First-principles data

| compound | symmetry | theory | energy of formation [eV per atom] |
|---|---|---|---|
| RhAl2 | Fd-3m | r2SCAN | -0.8 |